r2SCAN+rVV10 gives Sc2(SeO3)(SeO4)(TeO3) in P21/c an E_form of -1.94 eV per atom.
r2SCAN+rVV10 gives La3BiSe6 in Pnnm an E_form of -1.87 eV per atom.
r²SCAN gives Au2InGe in Pmmn, #59 an E_form of -0.10 eV per atom.
r2SCAN+rVV10 predicts that SnTa3S6 in P63/mcm has an E_form of -1.15 eV per atom.
HSE06+D3 gives rhombohedral barium cerate an E_form of -3.33 eV per atom. Measurements on BaCeO3 (Pnma) find a formation enthalpy of -1686.5 kJ/mol (298.15 K, calorimetry).
r²SCAN predicts that Ti63Ga in Fmm2 has an E_form of 0.00 eV per atom.
r2SCAN+rVV10 gives tristrontium tungstate in P21/c, #14 an E_form of -3.04 eV per atom.
HSE gives palmierite-type Ba3Nb2O8 an E_form of -3.00 eV per atom.
r²SCAN gives chalcopyrite TlCuSe2 an E_form of -0.30 eV per atom. Experiment gives it a formation enthalpy of -97.91 kJ/mol (298 K, EMF).
GGA-PBEsol predicts that Ta3V7Si6 in P-62m, #189 has an E_form of -0.63 eV per atom.
r²SCAN predicts that ytterbium(II) chloride in Pbca, #61 has an E_form of -2.62 eV per atom. When YbCl2 (Pbca) is measured, the formation enthalpy is -191.1 kcal/mol, or -2.762 eV/atom (298 K).
r²SCAN gives rhombohedral Sb2Te3 in R-3m (no spin) an E_form of -0.13 eV per atom. In experiments on Sb2Te3 (rhombohedral, R-3m), the formation enthalpy is -0.117 eV/atom (298 K).
r²SCAN gives SrHfGeO5 in C2/c, #15 an E_form of -3.02 eV per atom.
HSE predicts that SiCH4Br in Pbca has an E_form of -0.28 eV per atom.
r²SCAN predicts that Zr20Si16C in P1, #1 (no spin) has an E_form of -0.92 eV per atom.
r2SCAN+rVV10 gives 1T-Gd2CCl2 in P-3m1 an E_form of -1.76 eV per atom.
r²SCAN predicts that Sr23CuZr3NbO32 in Amm2, #38 (no spin) has an E_form of -3.05 eV per atom.
r2SCAN+rVV10 predicts that diyttrium carbide electride (no spin) has an E_form of -0.42 eV per atom.
r²SCAN predicts that Ta8Sn in C2/m, #12 has an E_form of -0.01 eV per atom.
r²SCAN predicts that Mg3Al2N4 in C2/c, #15 has an E_form of -1.14 eV per atom.
r2SCAN+rVV10 predicts that sodium aluminate in Pna21, #33 has an E_form of -2.84 eV per atom. Measurements on it find a formation enthalpy of -1137.3 kJ/mol (298 K).
r2SCAN+rVV10 gives 312 MAX phase Ti3SnC2 an E_form of -0.93 eV per atom.
r²SCAN predicts that lanthanum metaphosphate in C2221, #20 has an E_form of -2.73 eV per atom.
r²SCAN gives YNb2O6 in C2/m, #12 an E_form of -3.14 eV per atom.